DFT results

Q: What does r2SCAN+rVV10 give for the reaction N-H* + Mo(NMe2)4 → N-Mo(NMe2)3* + HNMe2 (Mo(NMe2)4 = tetrakis(dimethylamido)molybdenum) on beta-Si$_3$N$_4$ (0001) with 6.0 OH and 6.0 NH groups per nm² (1.50 nm² supercell) (remark: not checked against measurements; other bonds change too; the product isn't quite the equation's; the slab has a lower form)?
A: The reaction energy from the separated reactants to the separated products is -0.12 eV.

Task: estimate the r2SCAN+rVV10//rev-vdW-DF2 result for the reaction cyclo[C(CH2)CCHCHCH]* → cyclo[C(CH)CCHCHCH]* + H* on Pt(111) (remark: not checked against measurements).
Answer: energy of reaction with all species adsorbed separately 0.28 eV

Q: What does r2SCAN+rVV10//rev-vdW-DF2 give for the reaction ring-C5* → CCCCC* on Mo(110) (ring-C5: a ring of bare carbon atoms) (remark: not checked against measurements)?
A: The energy of reaction with all species adsorbed separately is -1.44 eV.

Task: estimate the RPBE//rev-vdW-DF2 result for the reaction Rh(CH2CHCH2)* + O* → Rh* + CH2CH(CH2)O* on Rh(211) (remark: this method puts whole depositions too far uphill).
Answer: energy of reaction with all species adsorbed separately 1.40 eV

Q: What does r2SCAN+rVV10 give for the reaction [C4H9N]H* + Hf(NMe2)4 → [C4H9N]Hf(NMe2)3* + HNMe2 (Hf(NMe2)4 = tetrakis(dimethylamido)hafnium) at a full inhibitor layer of butylamine (bound by BuNH2 → C4H10N* + ½ H2; 2.5 per nm²) on bare Ru(0001) (1.57 nm² cell) (remark: not checked against measurements)?
A: The energy change of reaction from isolated reactants to adsorbed products is -0.38 eV.

Task: estimate the optB88-vdW//rev-vdW-DF2 result for SiF$_2$I$_2$(a) → SiF$_2$I(a) + I(a) on the Si-terminated (111) face of NiSi$_2$ (remark: not checked against measurements).
Answer: energy of reaction with all species adsorbed separately -1.09 eV

Q: What does HSE06-D3(BJ)//r2SCAN+rVV10 give for the reaction NH2(g) + H* → NH3(g) (abstraction by a radical) at a surface N adatom on H-terminated AlN(0001)-(2×2) with N adatoms (1.00 nm² surface cell) (remark: not checked against measurements)?
A: The reaction energy from separated reactants to separated products is 0.32 eV.

Task: estimate the RPBE//rev-vdW-DF2 result for the reaction Al(N(CH3)2)(C2H5)* → Al(C2H5)* + N(CH3)2* on Al-terminated Al3Ti(110) (remark: this method puts whole depositions too far uphill).
Answer: energy of reaction with all species adsorbed separately 0.11 eV

Q: What does rev-vdW-DF2//r2SCAN+rVV10 give for the reaction AsH2* + H* → AsH* + H2(g) (elimination from an adsorbed fragment; the group's H leaves with the other site's H) at two neighbouring rebonded atoms at a step's foot (Si-AsH2 and Si-H) on otherwise H-covered Si(001)-2×1 with rebonded SB steps (4.73 nm² cell) (remark: not checked against measurements; the path's product lies well above the lowest)?
A: The surface reaction energy excluding product desorption is 1.96 eV.

Task: estimate the r2SCAN+rVV10 result for the reaction Hf(NO3)4 → HfN4O12* (with its ring open) at a full inhibitor layer of acetylacetone (enol) (bound by Hacac → C5H7O2* + ½ H2; 2.7 per nm²), less one molecule per cell, on clean tungsten (110) surface (1.48 nm² supercell) (remark: not checked against measurements; its electronic state is in doubt; other bonds change too).
Answer: energy change of reaction from isolated reactants to adsorbed products -17.97 eV

Task: estimate the optB88-vdW//rev-vdW-DF2 result for scission of surface-bound CH$_3$N(C)CH$_2$CHNC into surface-bound CH$_3$N(C)CH$_2$CH and CN on the Al/Co termination of CoAl(110) (remark: not checked against measurements; the program warned about an electronic state).
Answer: energy of reaction with all species adsorbed separately -0.13 eV

Q: What does r2SCAN+rVV10 give for the reaction Br* + H* → HBr (ligand's removal by adsorbed hydrogen; following HBr → Br* + H*) on pristine Ir(111) surface (1.02 nm² surface cell) (remark: not checked against measurements)?
A: The ΔE$_{rxn}$ (separated products) is 2.02 eV, the surface reaction energy excluding product desorption is 1.55 eV and the ΔE$_{des}$ of the gaseous product is 0.47 eV.

Task: estimate the r2SCAN+rVV10 result for the reaction MoCl5 → MoCl4* + Cl* at a full inhibitor layer of ethanethiol (bound by EtSH + OH* → C2H5S* + H2O; 4.5 per nm²) on a-Al$_2$O$_3$ with an OH site density of 7.2 sites/nm² (1.11 nm² supercell) (remark: not checked against measurements; a surface atom is drawn up, over an unknown barrier; one patch of a glass that a learned potential made; the slab has a lower form).
Answer: energy change of reaction from isolated reactants to adsorbed products -0.41 eV

Q: What does r2SCAN+rVV10 give for the reaction OH* + OctPO3H2 → C8H18O3P* + H2O (OctPO3H2 = octylphosphonic acid) on SiOCH model surface of methylated a-SiO$_2$ (2.8 Si-CH$_3$/nm², 1.4 OH/nm²) (2.90 nm² supercell) (remark: not checked against measurements; one patch of a glass that a learned potential made; the slab may have a lower form)?
A: The energy change of reaction from isolated reactants to adsorbed products is -1.00 eV, the reaction energy from the separated reactants to the separated products is -0.49 eV and the gaseous product desorption energy is 0.52 eV.

Task: estimate the RPBE//rev-vdW-DF2 result for the reaction AlH2Br* → AlHBr* + H* on Al/Sc-terminated Al3Sc(111) (remark: this method puts whole depositions too far uphill).
Answer: energy of reaction with all species adsorbed separately -0.55 eV

Task: estimate the rev-vdW-DF2 result for the reaction CCO* → C2* + O* on Co(0001) (remark: not checked against measurements).
Answer: energy of reaction with all species adsorbed separately 0.07 eV

Q: What does RPBE//r2SCAN+rVV10 give for the reaction Br* + H* → HBr(g) (recombinative desorption) at neighbouring atoms of two dimers in one row (Ge-Br and Ge-H) on otherwise H-covered Si(001)-2×1 (2.36 nm² cell) (remark: not checked against measurements)?
A: The ΔE$_{rxn}$ (separated products) is 2.07 eV.

Q: What does r2SCAN on r2SCAN+rVV10 geometries give for the reaction Si-N + NH3 → Si-NH2 + H-N of one molecule with one Si-N bond in Hf$_2$Si$_2$O$_5$N$_2$ in the amorphous state (single representative site, d(Si–N) = 1.72 Å, attacked Si coordination: 2 O + 2 N, leaving N coordination: 3 Si, ∠Si–N–Si = 109° and 128° to the breaking bond) (remark: the same calculation in r2SCAN+rVV10 missed its lab check on reaction energies; a learned potential made the glass; other bonds change too; the search is unsure in glasses with a metal; the attacked bond doesn't fully break)?
A: The reaction energy relative to the gas-phase molecule and the pristine glass (negative = exothermic) is 1.72 eV.

Q: What does optB88-vdW//rev-vdW-DF2 give for RuH(PF$_3$)$_4$(a) → RuH(PF$_3$)$_3$(a) + PF$_3$(a) at the Al-terminated RuAl(100) surface (remark: this method puts whole depositions too far uphill; an adsorbate has partly split)?
A: The energy of reaction with all species adsorbed separately is -2.14 eV.

Task: estimate the PBE0-D3(BJ) on r2SCAN+rVV10 geometries result for the reaction B-C + H2 → B-H + H-C of one molecule with one B-C bond in SiBCN (amorphous, 8 at% H, model formula Si$_{28}$B$_{24}$N$_{54}$C$_8$H$_{10}$) (at one representative 1.55 Å B–C bond, attacked B coordinated by 2 N and 1 C, leaving C by 2 B and 2 Si at 99°, 111° and 118° to that bond) (remark: the same calculation in r2SCAN+rVV10 missed its lab check on reaction energies; the glass is a bond-switching model; this glass's gap and easiest reactions may be those of defects).
Answer: reaction energy relative to the gas-phase molecule and the pristine glass (negative = exothermic) 1.10 eV

Q: What does PBE0-D3(BJ) on r2SCAN+rVV10 geometries give for the reaction La-O + HF → La-F + H-O of one molecule with one La-O bond in amorphous LaAlO3 (at one 2.5 Å bond picked as typical, with the attacked La bonded to 8 O, and the leaving O to 1 Al and 3 La at angles of 92°, 98° and 104° to the bond) (remark: the same calculation in r2SCAN+rVV10 missed its lab check on reaction energies; a learned potential made the glass; other bonds change too; the search is unsure in glasses with a metal; the molecule falls apart with no barrier)?
A: The reaction energy relative to the gas-phase molecule and the pristine glass (negative = exothermic) is -0.97 eV.

Q: What does r2SCAN+rVV10//rev-vdW-DF2 give for loss of one I atom from adsorbed AlClI$_2$ to the surface, forming AlClI* and I*, on Al-terminated CuAl$_2$(001) (θ phase) (remark: this method puts whole depositions too far uphill)?
A: The energy of reaction with all species adsorbed separately is -0.14 eV.

Q: What does optB88-vdW//rev-vdW-DF2 give for the reaction CHNH2* → NH2* + CH* on Si-terminated PtSi(011) (axes b < a < c) (remark: not checked against measurements; the surface itself rearranges)?
A: The energy of reaction with all species adsorbed separately is -0.13 eV.

Q: What does r2SCAN+rVV10//rev-vdW-DF2 give for the reaction SiN(CH3)2* + H* → HN(CH3)2* + Si* on Ru/Si-terminated CsCl-type RuSi(110) (remark: not checked against measurements)?
A: The energy of reaction with all species adsorbed separately is 0.61 eV.